DFT results

Formula  Symmetry  Method  Mean atomic volume [Å^3/atom]
Ge2 Si2 Ta1 Ti3  Pmmm  MACE-MPA-0 (machine-learned potential)  15.8